DFT results

r2SCAN+rVV10 gives CuY5Te4 (I4/m, No. 87) a density of 6.03 g/cm³, an energy above competing phases of 33 meV/atom, a cohesive energy of 4.89 eV/atom and a states at Fermi level of 0.32 per eV per atom.

r2SCAN+rVV10 predicts that Na2ZnBr4 (Pnma) has a density of 3.57 g/cm³, an energy above competing phases of -2 meV/atom and a cohesive energy of 2.87 eV/atom.

DFT-r2SCAN predicts that GaCu12Si3 (P4/mmm, No. 123) has a density of 8.10 g/cm³, an energy above competing phases of 30 meV/atom, a cohesive energy of 4.03 eV/atom and a states at Fermi level of 0.26 per eV per atom.

r2SCAN+rVV10 predicts that CdCuAgGeSe4 (I-4, No. 82) has a density of 5.75 g/cm³, an energy above competing phases of 13 meV/atom and a cohesive energy of 3.31 eV/atom.

DFT-r2SCAN gives ordered Ba0.875Sr0.125Al2O4 (P1, No. 1) a density of 4.01 g/cm³, an energy above competing phases of 7 meV/atom and a cohesive energy of 6.26 eV/atom.

r2SCAN+U gives Cr3Mn2O12 (P21/c, No. 14) a density of 3.22 g/cm³ and an energy above competing phases of 35 meV/atom.

DFT-r2SCAN predicts that GaRu3Sc4 (R-3m, No. 166) has a density of 6.84 g/cm³, an energy above competing phases of 7 meV/atom, a cohesive energy of 5.38 eV/atom and a states at Fermi level of 0.49 per eV per atom.

DFT-r2SCAN gives Nb16O (P4/mmm) (no spin) a density of 8.41 g/cm³, a cohesive energy of 6.46 eV/atom and a states at Fermi level of 1.135 per eV per atom.

DFT-r2SCAN gives Ga3Os (P42/mnm, No. 136) a density of 9.30 g/cm³, an energy above competing phases of -144 meV/atom and a cohesive energy of 4.45 eV/atom.

r2SCANh predicts that GaZr2N (P63/mmc, No. 194) has a density of 6.89 g/cm³ and an energy above competing phases of 75 meV/atom.

DFT-r2SCAN predicts that GaCu4Ce (Cmmm, No. 65) has a density of 8.19 g/cm³, an energy above competing phases of 0 meV/atom, a cohesive energy of 3.99 eV/atom and a states at Fermi level of 0.65 per eV per atom.

DFT-r2SCAN predicts that zirconium monotelluride (P-6m2, No. 187) has a density of 7.49 g/cm³, an energy above competing phases of -26 meV/atom, a cohesive energy of 5.02 eV/atom and a states at Fermi level of 0.12 per eV per atom.

DFT-PBEsol gives Al2Hf6N (Fm-3m, No. 225) a density of 11.56 g/cm³, an energy above competing phases of 89 meV/atom and a states at Fermi level of 1.00 per eV per atom.

DFT-HSE06 gives Ca2GdO3 (P-3m1) a density of 5.65 g/cm³ and an energy above competing phases of 109 meV/atom.

DFT-r2SCAN predicts that B2 RuV (Pm-3m, No. 221) has a density of 9.38 g/cm³, an energy above competing phases of 16 meV/atom, a cohesive energy of 5.80 eV/atom and a states at Fermi level of 0.97 per eV per atom.

DFT-r2SCAN gives IrNi3Sb8 (P2/m, No. 10) a density of 8.61 g/cm³, an energy above competing phases of 29 meV/atom, a cohesive energy of 3.70 eV/atom and a states at Fermi level of 0.35 per eV per atom.

DFT-r2SCAN predicts that Rh2PtCdO6 (Cmmm, No. 65) has a density of 8.84 g/cm³, an energy above competing phases of -3 meV/atom, a cohesive energy of 4.43 eV/atom and a states at Fermi level of 0.39 per eV per atom.

DFT-r2SCAN gives ordered Mg0.25Zn0.75S (P-43m, No. 215) a density of 3.56 g/cm³, an energy above competing phases of 19 meV/atom and a cohesive energy of 3.38 eV/atom.

DFT-r2SCAN predicts that Co24Fe7Mg (Pm-3m, No. 221) has a density of 8.48 g/cm³, an energy above competing phases of 116 meV/atom, a cohesive energy of 4.60 eV/atom and a states at Fermi level of 0.54 per eV per atom.

r2SCAN+rVV10 predicts that orthorhombic magnesium silicon nitride (Pna21, No. 33) has a density of 3.16 g/cm³, an energy above competing phases of -215 meV/atom and a cohesive energy of 5.48 eV/atom. When MgSiN2 (Pna21) is measured, the density is 3.12 g/cm³ (X-ray density, X-ray powder diffraction).

DFT-r2SCAN predicts that SrCaYBiO6 (P21) has a density of 6.05 g/cm³, an energy above competing phases of 3 meV/atom and a cohesive energy of 5.40 eV/atom.

r2SCAN+U gives VW7P16O56 (P-1, No. 2) a density of 4.38 g/cm³ and an energy above competing phases of 3 meV/atom.

DFT-r2SCAN gives Ir5TiMg2B2 (P4/mbm, No. 127) a density of 13.61 g/cm³, an energy above competing phases of 8 meV/atom, a cohesive energy of 6.25 eV/atom and a states at Fermi level of 0.21 per eV per atom.

DFT-r2SCAN gives CaTlI3 (Cmcm, No. 63) a density of 5.14 g/cm³, an energy above competing phases of -1 meV/atom and a cohesive energy of 3.01 eV/atom.

DFT-r2SCAN predicts that Ti2HfC2 (R-3m, No. 166) has a density of 7.53 g/cm³, an energy above competing phases of 71 meV/atom, a cohesive energy of 7.03 eV/atom and a states at Fermi level of 0.55 per eV per atom.

r2SCAN+rVV10 predicts that ThCr2Ge2C (P4/mmm) has a density of 8.95 g/cm³, an energy above competing phases of 40 meV/atom, a cohesive energy of 5.35 eV/atom and a states at Fermi level of 0.51 per eV per atom.

r2SCAN+rVV10 gives InAl4Sb5 (Imm2) a density of 4.57 g/cm³, an energy above competing phases of 3 meV/atom and a cohesive energy of 3.39 eV/atom.

r2SCAN+rVV10 predicts that InSbSi2Te6 (P312, No. 149) has a density of 5.52 g/cm³, an energy above competing phases of -1 meV/atom and a cohesive energy of 3.23 eV/atom.

r2SCAN+rVV10 predicts that CdLi2SiTe4 (I-4, No. 82) has a density of 4.51 g/cm³, an energy above competing phases of 5 meV/atom and a cohesive energy of 3.02 eV/atom.

DFT-r2SCAN predicts that wurtzite zinc selenide has a density of 5.26 g/cm³, an energy above competing phases of -523 meV/atom and a cohesive energy of 2.84 eV/atom. Experiment gives it a density of 5.26 g/cm³ (wurtzite, 300 K). Experiment gives ZnSe (F-43m) a cohesive energy of 2.58 eV per atom (heats of formation).

DFT-r2SCAN gives Ir3Zn8 (C2/m) a density of 12.20 g/cm³, an energy above competing phases of 50 meV/atom, a cohesive energy of 3.25 eV/atom and a states at Fermi level of 0.24 per eV per atom.

DFT-r2SCAN predicts that AlCu2Ba2 (R-3m, No. 166) has a density of 4.56 g/cm³, an energy above competing phases of 0 meV/atom, a cohesive energy of 3.27 eV/atom and a states at Fermi level of 0.52 per eV per atom.